Task: estimate the PBEsol ΔSCF on r2SCAN+rVV10 geometries result for a C atom (in C4H12NSi; bonded to 3 H and C; one of 2 alike) of reacted SiH2(NEt2)2 (split into C4H12NSi (on O) and C4H10N (on Si)) on amorphous SiO$_2$ after drying, with 1.4 free OH/nm² and exposed, strained Si centers (adsorption density 0.69 nm⁻²) (remark: its lab check passed, but had no case like this; one small patch, and a learned potential made the glass; the surface is metastable, as it has a lower form; other products may be lower).
Answer: core-level C 1s binding energy (from the vacuum level of the adsorbate-free surface, calibrated to one measured line) 290.47 eV

Q: What does DFT-HSE06 give for $\mathrm{V_{Zn}}$-$\mathrm{Al_{Zn}}$ in monoclinic IGZO (InGaZnO$_4$) in P2/m, no. 10 (Ga and Zn ordered in rows, charge 0, spin 1/2, about C1 symmetry, nucleus: Zn with 4 O at 1.97 to 2.00 Å, 2.0 Å from the atom with the most spin) (remark: this charge is never the stable one)?
A: The quadrupole coupling eQVzz/h of ⁶⁷Zn is 10.3 MHz, the field-gradient asymmetry η is 0.37, the net spin on the atom (in its Voronoi cell) is 0.001 electrons, the net s spin on the atom (in its PAW sphere) is -0.004 electrons, the net p spin on the atom (in its PAW sphere) is -0.006 electrons and the net d spin on the atom (in its PAW sphere) is 0.009 electrons.